{"compound": "Cu4ZnCdPb2Te8", "space_group": "Amm2", "method": "MS0", "remark": "doubtful: it includes the strain energy of another functional's geometry", "mixing energy relative to Cu2CdPbTe4 and Cu2ZnPbTe4 in the I-42m structure [meV/atom]": 1.869}